a-InGaZnO₄ obtained at a quenching rate of 270 K ps⁻¹, O atom (bonded to 1 In and 2 Ga; 3.00 Å from the defect) at an O vacancy (charge +2; the missing O was bonded to 2 In and 1 Ga; nearest metals Ga at 1.9 Å, In at 2.4 Å, In at 2.6 Å, Ga at 3.5 Å and Ga at 3.5 Å) by DFT-r2SCAN (remark: not checked against measurements; a learned potential made the glass; without the cell's charged background, about 0.2 eV higher per unit of positive charge; with the core hole its sign may differ) → initial-state contribution to the O 1s binding energy shift from the average over O atoms in the defect-free film 0.37 eV, initial-state oxygen 1s core-electron binding energy minus that of the same atom without the defect 0.25 eV